{"compound": "AlB6As7", "space_group": "R3, no. 146", "method": "evGW@r2SCAN", "calculated band gap [eV]": 2.0}
{"compound": "Pb2SnTiO6", "space_group": "P4mm, no. 99", "method": "DFT (PBEsol)", "direction-averaged hole mass mh (harmonic mean) [m0]": 0.588, "Hill-averaged shear modulus GH [GPa]": 53.73, "Young's modulus (Voigt–Reuss–Hill average) [GPa]": 140.6, "total energy with respect to the Fm-3m structure [meV per atom]": -17.04, "ν (Hill average)": 0.308}
{"compound": "CdGeZn2O4", "space_group": "P2/m, no. 10", "system": "with the lattice vectors of CdSnZn2O4", "method": "r2SCAN meta-GGA", "energy at which optical absorption first reaches 10 per micrometre [eV]": 2.495, "reflectance (589 nm) [%]": 25.07, "index of refraction at 589 nm": 2.969, "absorption index k at 589 nm": 0.307, "index of refraction at 193 nm": 1.761, "absorption index k at 193 nm": 1.136}
{"compound": "TiReS4", "space_group": "P-3m1, no. 164", "system": "P = 3 GPa", "method": "rev-vdW-DF2", "cell parameter a [Å]": 3.242, "unit cell dimension c [Å]": 22.80, "D_calc [g/cm3]": 5.797, "mean distance to the closest neighbouring atom [Å]": 2.400, "shortest center-to-vertex distance in the Ti coordination polyhedron [Å]": 2.392, "d_max from Ti to its first coordination shell [Å]": 2.423}
{"compound": "Li2PbSnS2Se2", "space_group": "P2", "system": "+0.75% biaxial strain in the (001) plane", "method": "DFT (PBEsol)", "calculated band gap [eV]": 1.6}
{"compound": "BaSrLa2CoTe2O12", "space_group": "R3", "method": "HSE06 hybrid DFT", "cell parameter a [Å]": 5.687, "unit cell dimension c [Å]": 27.38, "D_calc [g/cm3]": 6.554, "mean distance to the closest neighbouring atom [Å]": 2.059}
{"compound": "InScAl2N4", "space_group": "I-4m2, no. 119", "method": "HSE06 hybrid DFT", "D_calc [g/cm3]": 5.483, "mean distance to the closest neighbouring atom [Å]": 2.028, "cell parameter a [Å]": 4.392, "unit cell dimension c [Å]": 8.470, "average nearest-neighbor distance at the 6-coordinate In site [Å]": 2.228}
{"compound": "HfZr3TiO10", "space_group": "R3m, no. 160", "method": "DFT (PBEsol)", "direction-averaged hole mass mh (harmonic mean) [m0]": 0.853}
{"compound": "Cs2Li4Ac2BiSb3", "space_group": "Cm, no. 8", "method": "DFT (PBEsol)", "volume [Å^3/atom]": 33}
{"compound": "Mo4WAl", "space_group": "C2/m, no. 12", "system": "biaxially strained by -2% in the (001) plane", "method": "DFT (PBEsol)", "density of states within about 0.2 eV of the Fermi energy [states/eV per atom]": 0.550, "strain energy per atom [meV per atom]": 17.40, "average in-plane stress (σxx + σyy)/2 (tensile > 0) [GPa]": -9.429}
{"compound": "In7P4As3", "space_group": "R3m", "method": "r2SCAN meta-GGA", "cell parameter a [Å]": 4.237, "unit cell dimension c [Å]": 72.67, "D_calc [g/cm3]": 5.082, "mean distance to the closest neighbouring atom [Å]": 2.582}
{"compound": "H4Pb2CuO4I2", "space_group": "P4mm, no. 99", "method": "DFT (PBEsol)", "total magnetic moment per atom [μB/atom]": 0.1}
{"compound": "CAsF5N2OTe2", "space_group": "P21/c", "method": "HISS", "remark": "doubtful", "direction-averaged hole mass mh (harmonic mean) [m0]": 4.087}
{"compound": "CaLaGeSn", "space_group": "Amm2, no. 38", "method": "HSE06 hybrid DFT", "density of states within about 0.2 eV of the Fermi energy [states/eV per atom]": 0.528, "mean magnitude of the group velocity on the Fermi surface [10⁵ m/s]": 3.583, "Hill-averaged shear modulus GH [GPa]": 35.41, "Young's modulus (Voigt–Reuss–Hill average) [GPa]": 87.48, "ν (Hill average)": 0.235, "polycrystalline P-wave velocity [km/s]": 4.361}
{"compound": "Sc3IrRhPb", "space_group": "I4/mmm", "system": "I4/mmm order with 80% unlike pairs", "method": "DFT (PBEsol)", "volume [Å^3/atom]": 19}
{"compound": "Be2SSe", "space_group": "I-42d", "system": "-2% biaxial strain in the (100) plane", "method": "DD-RSH-CAM", "calculated minimum direct energy gap [eV]": 3.893}